DFT results

At the PBEsol+DMFT level, the (010) surface of MnFe2Co3 (Cmmm) (6.0 Å film) shows a long-time d-shell moment in the paramagnet (maximum over sites) of 3.406 Bohr magnetons and a maximum equal-time d-shell moment of 3.599 Bohr magnetons. At the HSE06 hybrid DFT level, the point defect P_N (site 3 of 4) in Sr2NbN3 (C2/c) (1 in 12) shows a theoretical maximum gap around the Fermi energy of 2.862 eV and a theoretical energy of the lowest unoccupied state relative to the highest occupied state of 2.862 eV. According to HSE06 hybrid DFT, the (100) surface of In3GaAlSb5 (Imm2) (4.5 Å film) has a mean distance to the closest neighbouring atom of 2.697 Å, a geometric slab thickness excluding atomic radii of 3.281 Å and a shortest interatomic contact of 2.614 Å. According to DFT (PBEsol), the neutral point defect C_i in Nb3TiC2Ge2 (P3m1) (32-atom cell, from the pure elements) has a ΔEf of 1.45 eV. At the HSE06 hybrid DFT level, HgGeSb2 (I-42d) (remark: doubtful: it includes the strain energy of another functional's geometry) shows a ΔEf of 0.04 eV per atom. According to DFT-LDA, a (110)-oriented surface of Mg2Hf2Ti (I4/mmm) (4.2 Å film) (remark: doubtful: it includes the strain energy of another functional's geometry) has a surface energy σ of 1.63 J m-2. According to PBEsol+DMFT, CdMn2Br6 (C2/m) has a theoretical energy gap of 2.99 eV. According to SOGGA, the (101) surface of SmCo2Si2 (I4/mmm) (3.6 Å film) (remark: doubtful: it includes the strain energy of another functional's geometry) has a surface energy σ of 2.31 J m-2. At the HSE06 hybrid DFT level, BSiPN4 (R3) shows a theoretical maximum gap around the Fermi energy of 5.663 eV and a theoretical energy of the lowest unoccupied state relative to the highest occupied state of 5.663 eV. According to HSEsol, MgCrO3 (R-3) (remark: doubtful) has a theoretical energy gap of 0.23 eV. At the r2SCAN meta-GGA level, the neutral point defect V_Ir in Ir2CoAl3 (P4/mmm) (24-atom cell) shows an electronic DOS in a window of about ±0.4 eV centered on the Fermi energy of 0.247 states/eV per atom, a spin polarization near EF of 27.07 %, a total magnetic moment per cell of 2.372 Bohr magnetons and a maximum local spin moment of 0.776 Bohr magnetons. At the HSE06 hybrid DFT level, a (11-20)-oriented surface of ScInS2 (P6_3/mmc) (3.7 Å film) shows a VBM depth below vacuum of 6.09 eV. At the r2SCAN meta-GGA level, the point defect Sn_Ga in NiGaAlO4 (Imma) (1 in 4) (remark: not the ground state; doubtful: the moment doesn't fit the electron count, so bands are partly filled on this k-mesh) shows a total magnetic moment per cell of 7.458 Bohr magnetons and a maximum local spin moment of 1.652 Bohr magnetons. According to r2SCAN+rVV10, a neutral Se-on-Na antisite (site 2 of 2) in Na2BeGeSe4 (I-4) (32-atom cell) (remark: doubtful) has a total magnetic moment per cell of 1 Bohr magnetons and a maximum local spin moment of 0.411 Bohr magnetons. According to r2SCAN meta-GGA, a (100)-oriented surface of In4AlSb5 (I-4m2) (9.1 Å film) has a surface energy σ of 0.46 J m-2. At the r2SCAN+rVV10 level, the point defect Pb_Ca (6-fold site) in Ca5Ir3O12 (P-62m) (1 in 10) (remark: doubtful: it includes the strain energy of another functional's geometry) shows a substitution energy E_sub of 3.97 eV.